formula, symmetry, case, method, remark, result
Cu, Fm3̄m, "pair of boron interstitials, 108-site supercell", PBEsol on rescaled r2SCAN geometries, "not checked against measurements; the lone B has another site of nearly the same energy; the interaction reaches far, so further shells and periodic images may matter; only an order of magnitude, with no vibrational entropy", "log₁₀ K_pair at 100 °C (dilute-limit equilibrium ratio of pair concentration to the product of isolated-solute concentrations, all per host atom) 5.7; log₁₀ K_pair at 400 °C (dilute-limit equilibrium ratio of pair concentration to the product of isolated-solute concentrations, all per host atom) 3.5"
RhSi, Pnma, "isolated 0.32 nm thick (001) slab, 4 atomic layers, both faces Si-terminated and cut 0.93 Å above the next Rh layer", PBEsol + non-self-consistent spin-orbit coupling on rescaled r2SCAN geometries, the relaxation wasn't fully converged; functionals differ widely on its moments, Fermi-level DOS per atom 1.69 states/(eV atom)
a-InGaZnO₄ at a low density of 5.24 g/cm³, -, "In atom (bonded to 6 O at 2.09 to 2.33 Å), defect-free, quenched sample 5", r2SCAN with semicore states, "such values missed their lab check, which had only other elements; a learned potential made the glass", ¹¹⁵In quadrupole coupling C_Q (eQV_zz/h) -242 MHz
a-InGaZnO (In:Ga:Zn = 1:2:1), -, "O atom (bonded to 1 In, 1 Ga and 1 Zn; to 1 In, 1 Ga and 2 Zn without the defect; 3.61 Å from the defect) at an O vacancy holding one H (charge -1; as H on metal; the missing O was bonded to 1 In, 1 Ga and 1 Zn; nearest metals In at 2.0 Å, Zn at 2.1 Å, Ga at 2.6 Å, Ga at 3.2 Å and Zn at 3.5 Å)", LAK on r2SCAN geometries, "such values missed their lab check; a learned potential made the glass; metals trap two of the electrons, and in HSE06 such forms are almost never as stable as charge +1; includes a lasting rearrangement of the glass", nuclear quadrupole coupling constant C_Q of ¹⁷O 2.36 MHz